Calculated properties

Hf₂TaIr in P4/mmm was studied in optB88-vdW, where its calculated band gap equals 0.00 eV. Zn₂SnSiAs₄ in I-4 was studied in HSE06, where its calculated band gap equals 1.39 eV. Within LDA, Y₆C₃Se₂S in C2/m (+0.5% biaxial strain in the (001) plane) is found to have an average DOS within approximately ±0.4 eV of the Fermi level of 0.144 states/eV per atom. SnMoGe₂ in Pmc2₁ was studied in PBEsol (remark: without LO-TO splitting), where its highest phonon wavenumber at q = 0 (without LO–TO splitting) equals 274 cm⁻¹.